DFT results

Calculations on YAgSe₂ [Pmm2] with optB88-vdW yield a volume of 24 Å³/atom.
With PBEsol, we obtain for GeSi7C2 [R3m] a density of states within about 0.2 eV of the Fermi level of 0.110 states/eV per atom.